First-principles data

rev-vdW-DF2 run on BuOH adsorbed on Mo(110), with half a layer of O in threefold hollows (2×1), non-dissociative adsorption, θ = 0.89 nm⁻² finished: shortest bond from adsorbate O to surface Mo = 2.37 Å
rev-vdW-DF2 run on MoOCl₄/β-Mo₂N(001) (clean surface), non-dissociative adsorption, θ = 0.69 nm⁻² (remark: the surface is metastable, as it has a lower form) finished: shortest bond from adsorbate O to surface Mo = 2.01 Å